Crystal; Symmetry; Method; Result
VO2; C2/m; r²SCAN+U; "electron mass (at 13° from the normal to the bc plane) 2.2 m_e; electron mass (along b) 2.5 m_e; electron mass (at 13° from c) 6.5 m_e"
Tl3ErSc2Te6; C2/m; r²SCAN+rVV10; "electron mass (along a) 0.53 m_e; electron mass (along b) 0.59 m_e; electron mass (normal to the ab plane) 21 m_e"
NaFeO₂; P4₁2₁2, tetragonal; r²SCAN+U; "electron mass (in the ab plane) 12 m_e; electron mass (along c) 9.2 m_e"
C₁₈H₁₀FeN₆Ni; Pnnm, orthorhombic; r²SCAN+rVV10; "electron mass (along b) 1.3 m_e; electron mass (along c) 3.2 m_e; electron mass (along a) 4.2 m_e"